First-principles data

At the r²SCAN level, the 13 O atoms (those within 4 Å of the defect) at an O vacancy holding one H (charge +1; as H on metal; the missing O was bonded to 1 In, 2 Ga and 1 Zn; nearest metals Ga at 1.9 Å, Zn at 2.1 Å, In at 2.3 Å, Ga at 2.5 Å and Ga at 2.9 Å) in non-crystalline InGaZnO4 (remark: not checked against measurements; a learned potential made the glass; without the cell's charged background, about 0.2 eV higher per unit of positive charge) shows a mean initial-state O 1s binding-energy shift (relative to the same atoms without the defect) of 0.15 eV.